Simulation summary

Q: What does PBE0-D3(BJ)/SMD//B3LYP-D4 give for the aqueous-phase reaction of H3PO4 with the cyclic silicon nitride cluster Si(OH)2NH(SiH2NH) that breaks the Si–N bond of Si(OH)2-NH (3 further explicit waters, etchant at 1 mol/L, associative path) (remark: this method missed its lab check; no saddle was found, so a constrained structure stands in for it)?
A: The G(TS1) − ΣG(isolated reactants) at 25 °C (Si–O bond formation and 3 H transfers) is 3.7 kJ/mol.

Q: What does ωB97M-V/C-PCM//B3LYP-D4 give for the aqueous cleavage of the Si-O bond of Si(OH)2-O in the ring Si(OH)2O(Si(OH)2O)2 (a cluster model of strained SiO2) by water (3 further explicit waters, in pure water, associative path) (remark: this method missed its lab check; in ωB97M-V/SMD it lies below a neighboring minimum, so is no barrier from that side)?
A: The G(TS1) − ΣG(isolated reactants) at 25 °C (Si–O bond formation and 2 H transfers) is 82.5 kJ/mol.

Q: What does r2SCAN-D4/SMD//B3LYP-D4 give for the oxidation of the Ge-Ge bond in the SiGe cluster model Ge(GeH3)(SiH3)(OH)-GeH3 by aqueous H2O2 (3 further explicit waters, etchant at 1 mol/L, multistep oxidation) (remark: this method missed its lab check; in ωB97M-V/SMD it lies below a neighboring minimum, so is no barrier from that side)?
A: The G(TS1) − ΣG(isolated reactants) at 25 °C (Ge–O bond formation and 3 H transfers) is 89.9 kJ/mol.

Q: What does PBE0-D3(BJ)/SMD//B3LYP-D4 give for the reaction in water in which HO2⁻ retains its O–O bond while cleaving the In–O bond of an In(OH)2(H2O)-OIn(OH)2(H2O) cluster used to model In2O3 (3 further explicit waters, etchant at 1 mol/L, a path on which the metal first binds the new group) (remark: this method missed its lab check; no saddle was found, so a constrained structure stands in for it; includes the metal's uptake of water; the metal may hold too few waters; forms with a further bridge, which can be much lower, were left out)?
A: The G(TS1) − G(separated reactants) for In–O formation at 25 °C is -48.8 kJ/mol.

Q: What does PBE0-D3(BJ)/SMD//B3LYP-D4 give for the aqueous cleavage of the Si-N bond of SiH-NH at a corner of the cage Si4(NH)6, whose other corners bear H (a cluster model of silicon nitride) by acid hydrolysis with H3O⁺ (3 further explicit waters, etchant at 1 mol/L, associative path) (remark: this method missed its lab check; no saddle was found, so a constrained structure stands in for it)?
A: The G(TS1) − G(separated reactants) for Si–O formation at 25 °C is -5.5 kJ/mol.

Task: estimate the LC-ωPBE-D3(BJ)/SMD//B3LYP-D4 result for the aqueous reaction of water with the SiGe model cluster SiH2(OH)-GeH3 that breaks the Si–Ge bond (3 further explicit waters, in pure water, associative path) (remark: this method missed its lab check; in ωB97M-V/SMD it lies below a neighboring minimum, so is no barrier from that side).
Answer: G(TS1) − ΣG(isolated reactants) at 25 °C (Si–O bond formation and 2 H transfers) 88.1 kJ/mol and ΔG‡(TS2) with respect to the separated reactants for Si–Ge bond scission at 25 °C 96.9 kJ/mol

Task: estimate the DLPNO-CCSD(T)/CBS//B3LYP-D4 plus ωB97M-V/SMD solvation result for the aqueous oxidation of the Si-H bond of Si(OH)F2-H by H2O2 (3 further explicit waters, etchant at 1 mol/L, multistep oxidation) (remark: this method missed its lab check; in ωB97M-V/SMD it lies below a neighboring minimum, so is no barrier from that side).
Answer: G(TS1) − G(separated reactants) for Si–O bond formation with H transfer at 25 °C 41.6 kJ/mol

Q: What does PBE0-D3(BJ)/SMD//B3LYP-D4 give for the aqueous cleavage of the Si-O bond of Si(OSiH3)F2-OSiH3 (a cluster model of SiO2) by HO2⁻ (keeping its O-O bond) (3 further explicit waters, etchant at 1 mol/L, associative path) (remark: this method missed its lab check; no saddle was found, so a constrained structure stands in for it)?
A: The G(TS1) − G(separated reactants) for Si–O formation at 25 °C is 33.3 kJ/mol.

Q: What does PBE0-D3(BJ)/SMD//B3LYP-D4 give for NH3-induced Ge-H cleavage in GeH(GeH3)2-H (Ge cluster model, aqueous) (3 further explicit waters, etchant at 1 mol/L, direct path with no adduct) (remark: this method missed its lab check; no saddle was found, so a constrained structure stands in for it)?
A: The free energy of TS1 (forming Ge-N, breaking Ge-H) relative to isolated reactants at 25 °C is 173.1 kJ/mol.

Q: What does r2SCAN-D4/SMD//B3LYP-D4 give for the aqueous cleavage of the Ti-O bond of Ti(OH)3-OTi(OH)3 (a cluster model of TiO2) by HF (3 further explicit waters, etchant at 1 mol/L, a path on which the metal first binds the new group) (remark: this method missed its lab check; in ωB97M-V/SMD it lies below a neighboring minimum, so is no barrier from that side; includes the metal's uptake of water; the metal may hold too few waters; forms with a further bridge, which can be much lower, were left out)?
A: The G(TS1) − G(separated reactants) for Ti–F bond formation with H transfer at 25 °C is 9.9 kJ/mol.

Task: estimate the ωB97M-V/SMD//B3LYP-D4 result for Si-Si bond oxidation by peracetic acid in water (Si cluster model SiHF2-SiH3) (3 further explicit waters, etchant at 1 mol/L, multistep oxidation) (remark: this method missed its lab check; in ωB97M-V/SMD it lies below a neighboring minimum, so is no barrier from that side).
Answer: G(TS1) − G(separated reactants) for Si–O bond formation with H transfer at 25 °C 29.3 kJ/mol

Q: What does r2SCAN-D4/SMD//B3LYP-D4 give for the aqueous cleavage of the Ge-H bond of Ge(SiH3)F2-H (a cluster model of SiGe) by F⁻ (3 further explicit waters, etchant at 1 mol/L, associative path) (remark: this method missed its lab check; no saddle was found, so a constrained structure stands in for it; in ωB97M-V/SMD it lies below a neighboring minimum, so is no barrier from that side)?
A: The G(TS1) − G(separated reactants) for Ge–F formation at 25 °C is 28.7 kJ/mol.

Q: What does PBE0-D3(BJ)/SMD//B3LYP-D4 give for the cleavage of the Ga–O bond by H2O2 (O–O bond retained) in water for the Ga(OH)2(H2O)-OGa(OH)2(H2O) cluster model of Ga2O3 (3 further explicit waters, etchant at 1 mol/L, a path on which the metal first binds the new group) (remark: this method missed its lab check; in ωB97M-V/SMD it lies below a neighboring minimum, so is no barrier from that side; includes the metal's uptake of water; the metal may hold too few waters; forms with a further bridge, which can be much lower, were left out)?
A: The G(TS1) − G(separated reactants) for Ga–O formation at 25 °C is 15.4 kJ/mol and the free energy of the second transition state (2 hydrogen transfers) with respect to the isolated reactants at 25 °C is 5.3 kJ/mol.

Q: What does LC-ωPBE-D3(BJ)/SMD//B3LYP-D4 give for OH⁻ attack on Si(GeH3)F2–H (molecular model of SiGe) in water with rupture of the Si–H bond (3 further explicit waters, etchant at 1 mol/L, associative path) (remark: this method missed its lab check; no saddle was found, so a constrained structure stands in for it)?
A: The G(TS1) − G(separated reactants) for Si–O bond formation with H transfer at 25 °C is 41.8 kJ/mol.

Task: estimate the LC-ωPBE-D3(BJ)/SMD//B3LYP-D4 result for the breaking of the silicon-silicon bond in SiF3-Si(SiH3)3 (a molecular model of silicon) by the OH⁻ ion in water (3 further explicit waters, etchant at 1 mol/L, associative path) (remark: this method missed its lab check; no saddle was found, so a constrained structure stands in for it; in ωB97M-V/SMD it lies below a neighboring minimum, so is no barrier from that side).
Answer: G(TS1) − G(separated reactants) for Si–O bond formation with H transfer at 25 °C 37.9 kJ/mol

Task: estimate the PBE0-D3(BJ)/SMD//B3LYP-D4 result for Ge-H oxidation of Ge(GeH3)F2-H (Ge cluster model) by H2O2(aq) (3 further explicit waters, etchant at 1 mol/L, multistep oxidation) (remark: this method missed its lab check; in ωB97M-V/SMD it lies below a neighboring minimum, so is no barrier from that side).
Answer: G(TS1) − ΣG(isolated reactants) at 25 °C (Ge–O bond formation and 2 H transfers) 42.7 kJ/mol